Simulation summary

monoclinic gallium oxide, O$_{\mathrm{i}}$-Al$_{\mathrm{Ga}}$ pair, ground-state configuration in each charge state
functional: r²SCAN
remark: not checked against measurements
relaxation volume (charge 0): 5.0 Å³
slope of the formation energy with tensile biaxial strain in the (001) plane (charge 0): -92 meV/%
slope of the formation energy with tensile strain under uniaxial stress along [100] (charge 0): 15 meV/%

gallium nitride (P6$_{3}$mc, No. 186), wurtzite phase, under uniaxial tensile stress in the [10$\bar{1}$0] direction
functional: r²SCAN
strain energy (at 1% tensile strain): 1.0 meV/atom
strain energy (at 2.5% tensile strain): 6.6 meV/atom
strain energy (at 5% tensile strain): 26.1 meV/atom
strain energy (at 7.5% tensile strain): 57.5 meV/atom
strain energy (at 10% tensile strain): 100.0 meV/atom
strain energy (at 12.5% tensile strain): 151.9 meV/atom

Hf$_{5}$Ge$_{3}$ (P6$_{3}$/mcm, No. 193), DFT-r2SCAN optimised crystal structure
functional: HSE
product ρλ of resistivity and mean free path (constant mean free path, along a): 31.0 ×10⁻¹⁶ Ω m²
product ρλ of resistivity and mean free path (constant mean free path, along c): 16.7 ×10⁻¹⁶ Ω m²
product ρλ of resistivity and mean free path (constant mean free path, from the conductivity's mean over directions): 24.1 ×10⁻¹⁶ Ω m²

CCCHCCHCC adsorbed on Ru(10-15)
functional: RPBE//rev-vdW-DF2
remark: the same calculation in rev-vdW-DF2 missed its lab check
formation energy (against CH4(g) and H2(g)): 9.66 eV

3C-silicon carbide (F$\bar{4}$3m, No. 216), Cl$_{\mathrm{C}}$ defect, defects of charge +1 at 1×10²⁰ cm⁻³, 300 K, single-mode relaxation time approximation, no scattering by free electrons or holes
functional: PBEsol (partly with r²SCAN force constants) + T-matrix and Boltzmann transport
remark: the same calculation in r2SCAN missed its lab check on dopants that give free carriers; the defect's scattering is probably a little low; may not be converged in the phonon mesh; from a small supercell, whose images affect the defect strongly
phonon frequency (below which 50% of the heat is carried): 2.6 THz
phonon mean free path (below which 50% of the heat is carried): 1300 nm

H-covered GaN(0001)-(2×2) surface with N adatoms, neutral S atom on N's site, cell cross-section 1.05 nm² parallel to the surface
functional: RPBE//r²SCAN+rVV10
remark: r2SCAN+rVV10 missed its lab check; may include the trapping of the dopant's carrier; the polar slab has an unscreened field
segregation energy from the sixth atomic layer to the fourth atomic layer (negative if favourable): -0.31 eV

reduced-density amorphous InGaZnO$_{4}$ (ρ = 4.75 g cm⁻³), O atom (bonded to 1 In, 1 Ga and 1 Zn at 1.81 to 2.06 Å), quenched sample no. 6, free of defects
functional: r²SCAN with semicore states
remark: such values missed their lab check; a learned potential made the glass
quadrupole coupling C_Q of ¹⁷O: 6.36 MHz

TiN(100)-supported Ru_3 cluster (bare support), most stable three-dimensional or standing geometry
functional: r²SCAN+rVV10
shortest Ru-Ru distance within the cluster: 2.34 Å
shortest distance to a surface N atom: 1.96 Å
net Bader charge on the cluster: -0.87 e
net Hirshfeld spin moment on the cluster: 3.2 μB
adhesion energy against the free cluster frozen in this shape (positive if bound): 6.05 eV

α-cristobalite SiO2(101) with 4.9 NH2 per nm², cell's unreacted N-H bonds (14, held in place) around the step N-H* + SiMe3(NMe2) → N-SiMe3* + HNMe2, 1.6 nm² cell
functional: PBEsol Born charges
remark: not checked against measurements; one of several forms of this termination; the product may have lower forms; rough, from few k-points
summed infrared intensity of their stretches (after the step, field normal to the surface): 60 km/mol

the reaction Ta(NH3)Cl2* → TaCl2* + NH3* on N-terminated ε-TaN(10-11)
functional: harmonic transition-state theory on RPBE//rev-vdW-DF2
remark: the barrier may be too low, as DFT didn't follow the whole path
log10 of the forward rate constant in s⁻¹ (200 °C): 7.5
log10 of the forward rate constant in s⁻¹ (300 °C): 8.3
log10 of the forward rate constant in s⁻¹ (400 °C): 8.9
log10 of the backward rate constant in s⁻¹ (300 °C, per site at unit coverages): 3.6

non-crystalline Si$_{2}$N$_{2}$O, reaction Si-N + H2 → Si-H + H-N of one molecule with one Si-N bond, post-reaction structure, one 1.77 Å bond selected for a low transition state, 4 N on the attacked Si, 3 Si on the leaving N, angles to that bond at N of 120° and 132°
functional: r²SCAN+rVV10
remark: a learned potential made the glass
distance from the attacked Si to the leaving N: 2.84 Å
distance from the attacked Si to the molecule's attacking H: 1.45 Å
distance from the molecule's attacking H to the transferred H: 1.96 Å
distance from the leaving N to the transferred H: 1.02 Å

cubic SiC (3C, F-43m) with 6.25% of the carbon atoms replaced by indium (3.0×10²¹ cm⁻³), periodic neutral impurities, r2SCAN lattice of the undoped host, spin-orbit coupling neglected
functional: LAK on r²SCAN geometries
remark: not checked against measurements; the valence band edge is ill-defined
theoretical mean energy of the In p level in the gap (above the valence band edge): 1.48 eV
theoretical bottom of the In p level in the gap (above the valence band edge): 1.02 eV
theoretical top of the In p level in the gap (above the valence band edge): 1.93 eV
filling of the In p level in the gap: 85 %
share on In of the In p level in the gap: 32 %